According to hybrid DFT (HSE06), AsGaSZn [R3m] (+1.6% biaxial strain in the (0001) plane) has a lattice constant a of 4.004 Å, a lattice constant c of 19.10 Å, a density of 4.548 g/cm³, a mean distance to the nearest neighbour of 2.396 Å, a shortest distance from As to its first shell of neighbours of 2.442 Å and a longest distance from As to its first shell of neighbours of 2.450 Å.
According to PET-OMat-S (machine-learned potential), NaMnAs [P4/nmm] (at 4.5 GPa) has a bulk modulus of 63 GPa.
At the hybrid DFT (HSE06) level, CrPd8 [I4/mmm] (spins ferromagnetic) (remark: doubtful: it includes the strain energy of another functional's geometry) shows a formation energy of -0.1 eV per atom.
At the optB88-vdW level, BaPdS2 [Cmcm] (-3% biaxial strain in the (001) plane) shows a volume of 25 Å³ per atom.
According to BLYP, CuMg3N8Ti4 [P1] has a calculated band gap of 0.0 eV.
At the rVV10 level, AuCu3-type Al3Pu shows a net magnetic moment of 0.0 μB per atom.
According to DFT (r2SCAN), CuAu-type NiPt (+1.2% biaxial strain in the (100) plane) has a volume of 13 Å³ per atom.
At the LDA (VWN) level, FePd2Rh [P4/mmm] (spins parallel) shows a net magnetic moment of 1.0 μB per atom.
At the optB88-vdW level, Al9Cu4Ni2 [P-3m1] (at 20 GPa) shows a density of states within about 0.4 eV of the Fermi level of 0.210 states/eV per atom.
According to rVV10, Cr2MoTi2W [C2/m] has a density of states within about 0.2 eV of the Fermi level of 0.568 states/eV per atom.
At the DFT (r2SCAN) level, Ni12Si7Ti2 [P-3] shows a density of 6.683 g/cm³, a mean distance to the nearest neighbour of 2.292 Å, a lattice constant a of 9.196 Å, a lattice constant c of 3.381 Å and a mean distance from the Ti site to its 20 nearest neighbours of 2.990 Å.
At the DFT (r2SCAN) level, Ge2Te3 [P1] (on the lattice of Sn2Te3) shows a mean distance to the nearest neighbour of 2.749 Å and a mean distance from the Ge site to its first shell of neighbours of 3.302 Å.